Calculated properties

| Crystal | System | Method | Remark | Shortest adsorbate-surface Mo-Mo bond length [Å] | Closest F(ads)–Mo(surf) contact [Å] | Closest O(ads)–Mo(surf) contact [Å] | Maximum Mo-F bond length within the adsorbate [Å] | Molybdenum–oxygen bond length in the adsorbate [Å] |
|---|---|---|---|---|---|---|---|---|
| MoOF4 adsorbed on C2H5-precovered Mo(110) with 3.6 C2H5 per nm² | supercell area of 1.12 nm² | rev-vdW-DF2 | the layer rearranges into a higher form than its reference, and a lower one may exist; it may split as it lands | 2.58 | 2.17 | 2.06 | 2.09 | 2.10 |